DFT results

When the etch step (*O)2(*SiH)SiF + HF(g) + H2O(g) → (*O)(*SiH)SiF2 + *OH + H2O(g) (HF breaking the Si-O back bond, with H2O as the proton's relay; O inserted in two of its back bonds) on Si(100)-(2×1), with one H on each dimer atom (1.18 nm² cell) is calculated with r2SCAN+rVV10, the outward dipole difference per cell, μ_final − μ_initial, between the surfaces after and before the step, with any gaseous product desorbed is 0.10 e Å.

When the etch step (*O)3Si(OH) + HF(g) + HF(g) → (*O)3SiF + HF(g) + H2O(g) (HF replacing OH, with a second HF as the proton's relay) on α-quartz SiO2(10-10) with 7.6 vicinal silanols per nm² (1.31 nm² cell) is calculated with r2SCAN+rVV10, the outward dipole difference per cell, μ_final − μ_initial, between the surfaces after and before the step, with any gaseous product desorbed is 0.01 e Å.